{"formula": "MnFeB2", "sg": "I41md", "case": "(110) surface", "xc": "DFT-r2SCAN", "E_surf [J/m²]": 2.3}
{"formula": "Nb2ScCs3O8", "sg": "P-3m1", "case": "(01-11)-oriented surface", "xc": "DFT-r2SCAN", "E_surf [J/m²]": 0.4}
{"formula": "GaTa2ZrC2", "sg": "P63/mmc", "case": "(10-10)-oriented surface", "xc": "DFT-r2SCAN", "E_surf [J/m²]": 2.0}
{"formula": "Tl2Ge2O7", "sg": "P21/c", "case": "(010) surface", "xc": "DFT-r2SCAN", "E_surf [J/m²]": 0.8}